{"compound": "CsTlBa2V2O8", "space_group": "P21", "system": "(10-1) surface", "method": "r2SCAN meta-GGA", "specific surface energy [J/m2]": 0.40}
{"compound": "rutile tin(IV) oxide (110)", "space_group": "P4_2/mnm, tetragonal", "method": "r2SCAN meta-GGA", "specific surface energy [J/m2]": 1.35}